LDA on r²SCAN+rVV10 geometries run on isolated slab with 8 metal-atom layers built from bulk ferroelectric Pca21 Hf0.5Zr0.5O2 in the (101) orientation, polar axis c, Hf and Zr in alternate planes, at -3% biaxial strain, bare, faces named by its polarization as cut (remark: not checked against measurements) finished: energy of the equally strained crystal that it was cut from relative to the bulk monoclinic (P21/c) phase without strain = 78.1 meV per cation
PBEsol on r²SCAN+rVV10 geometries run on isolated slab with 8 metal-atom layers built from bulk ferroelectric Pca21 HfO2 in the (110) orientation, polarization axis c, -3% applied biaxial strain, adsorbate-free (remark: not checked against measurements) finished: energy of the equally strained crystal that it was cut from relative to the bulk monoclinic (P21/c) phase without strain = 148.1 meV per cation
one-shot HSE06 on r²SCAN+rVV10 orbitals and geometries run on free-standing (112) slab of tetragonal (P42/nmc) ZrO2 with 8 cation layers, indexed using lattice parameters 3.6, 3.6 and 5.2 Å, applied biaxial strain of +1.5%, nothing adsorbed (remark: not checked against measurements) finished: energy of the equally strained crystal that it was cut from relative to the bulk monoclinic (P21/c) phase without strain = 112.3 meV per cation